First-principles data

Q: What does DFT (r2SCAN) give for Al impurity at the (10$\bar{1}$2) symmetric tilt boundary with [1$\bar{2}$10] tilt axis in hexagonal close-packed Ru (one solute atom per 0.69 nm²) (remark: this method missed its lab check)?
A: The segregation energy at the most stable site, relative to a substitutional site in bulk Ru (negative = favorable segregation) is -0.59 eV.